## RuVCl₆ [#5]
r²SCAN+U+rVV10 results
remark: the magnetic order is undecided
largest local moment: 1.74 μB
saturation magnetisation μ_0M_s: 0.00 T
lowest energy among non-FM spin configurations, referenced to FM: -0.8 meV per magnetic atom

## NaAg₂MnCl₆ [#12]
r²SCAN+U+rVV10 results
remark: the magnetic order is undecided
largest local moment: 4.43 μB
saturation magnetisation μ_0M_s: 0.20 T
spin polarization ratio at the Fermi energy (absolute value): 100 %
lowest energy among non-FM spin configurations, referenced to FM: 0.0 meV per magnetic atom

## Fe₃CrO₆ [#148]
hybrid DFT (HSE06) results
largest local moment: 3.96 μB
saturation magnetisation μ_0M_s: 0.23 T
lowest energy among non-FM spin configurations, referenced to FM: -188 meV per magnetic atom

## CsCl-type lanthanum monotelluride
DFT-PBE results
largest local moment: 0.25 μB
saturation magnetisation μ_0M_s: 0.09 T
spin polarization ratio at the Fermi energy (absolute value): 9 %
lowest energy among non-FM spin configurations, referenced to FM: 15 meV per magnetic atom

## RbKMn2As2 [P4mm]
DFT (r2SCAN) results
largest local moment: 4.10 μB
saturation magnetisation μ_0M_s: 0.00 T
lowest energy among non-FM spin configurations, referenced to FM: -353.6 meV per magnetic atom

## NiCoV₂O₆ [#1]
r²SCAN+rVV10 results
largest local moment: 2.46 μB
saturation magnetisation μ_0M_s: 0.36 T
lowest energy among non-FM spin configurations, referenced to FM: 23.6 meV per magnetic atom

## VPtSi [#62]
DFT (r2SCAN) results
largest local moment: 1.94 μB
saturation magnetisation μ_0M_s: 0.00 T
lowest energy among non-FM spin configurations, referenced to FM: -196.5 meV per magnetic atom

## Ge2MoCl7 [P3]
r²SCAN+D4 results
largest local moment: 1.71 μB
saturation magnetisation μ_0M_s: 0.00 T
lowest energy among non-FM spin configurations, referenced to FM: -111 meV per magnetic atom